First-principles data

Calculations on orthorhombic SnTi2CaO6 (No. 38) with HSE06 with spin-orbit coupling where it matters, at 300 K yield a density of states effective mass for electrons m_de with the HSE06 hybrid functional of 2.54 m₀.
Calculations on double perovskite NbYBa2O6 with HSE06 with spin-orbit coupling where it matters, at 300 K yield a density of states effective mass for electrons m_de with the HSE06 hybrid functional of 2.67 m₀.
Calculations on MgCaSiO4 olivine with HSE06 with spin-orbit coupling where it matters, at 300 K yield a density of states effective mass for electrons m_de with the HSE06 hybrid functional of 0.46 m₀.
With HSE06 with spin-orbit coupling where it matters, at 300 K, we obtain for Sr2Sb2O7 (Imma) a density of states effective mass for electrons m_de with the HSE06 hybrid functional of 0.33 m₀.
With HSE06 with spin-orbit coupling where it matters, at 300 K, we obtain for double perovskite TaInSr2O6 a density of states effective mass for electrons m_de with the HSE06 hybrid functional of 0.93 m₀.
With HSE06 with spin-orbit coupling where it matters, at 300 K, we obtain for tetragonal Sc2Cu2Sr3O5S2 (No. 139) a density of states effective mass for electrons m_de with the HSE06 hybrid functional of 0.39 m₀.
Calculations on orthorhombic YLaO3 (No. 73) with HSE06 with spin-orbit coupling where it matters, at 300 K yield a density of states effective mass for electrons m_de with the HSE06 hybrid functional of 0.56 m₀.
With HSE06 with spin-orbit coupling where it matters, at 300 K, we obtain for MgZn3O4 (Pmn21) a density of states effective mass for electrons m_de with the HSE06 hybrid functional of 0.29 m₀.
With HSE06 with spin-orbit coupling where it matters, at 300 K, we obtain for β-SrCN2 a density of states effective mass for electrons m_de with the HSE06 hybrid functional of 0.59 m₀.
Calculations on monoclinic In3AsTe3 (No. 8) (carriers: both) with HSE06 with spin-orbit coupling where it matters, at 300 K yield a density of states effective mass for electrons m_de with the HSE06 hybrid functional of 0.09 m₀ and a HSE06 density-of-states hole mass m_dh of 0.48 m₀.
With HSE06 with spin-orbit coupling where it matters, at 300 K, we obtain for Tl2HgSnSe4 (I-42m) (carriers: electrons) a density of states effective mass for electrons m_de with the HSE06 hybrid functional of 0.51 m₀.
Calculations on orthorhombic Zn2BaO3 (No. 36) with HSE06 with spin-orbit coupling where it matters, at 300 K yield a density of states effective mass for electrons m_de with the HSE06 hybrid functional of 0.34 m₀.
Calculations on trigonal ScLaTeO6 (No. 163) with HSE06 with spin-orbit coupling where it matters, at 300 K yield a density of states effective mass for electrons m_de with the HSE06 hybrid functional of 0.83 m₀.
Calculations on ZnAlAsSe (R3m) (carriers: electrons) with HSE06 with spin-orbit coupling where it matters, at 300 K yield a density of states effective mass for electrons m_de with the HSE06 hybrid functional of 0.14 m₀.
With HSE06 with spin-orbit coupling where it matters, at 300 K, we obtain for monoclinic AlNbO4 (C2/m) a density of states effective mass for electrons m_de with the HSE06 hybrid functional of 3.29 m₀.
With HSE06 with spin-orbit coupling where it matters, at 300 K, we obtain for orthorhombic BaCl2O6 (No. 43) a density of states effective mass for electrons m_de with the HSE06 hybrid functional of 7.95 m₀.